DFT results

Mn3(BO3)2 (Pnnm) by r²SCAN → formation energy from the elements -2.25 eV/atom
RbGeTaS₅ (P-1) by r2SCAN+rVV10 → formation energy from the elements -1.01 eV/atom
GeSiF8 (Amm2) by r2SCAN+D4 → formation energy from the elements -2.97 eV/atom
half-Heusler TmNiSb by r²SCAN → formation energy from the elements -1.02 eV/atom